formula  space group  method  magnetic moment [μB/atom]
NiBeSi  P4/nmm  r2SCAN meta-GGA  0.0
Sc3ZrN4  Pm-3m  r2SCAN meta-GGA  0.0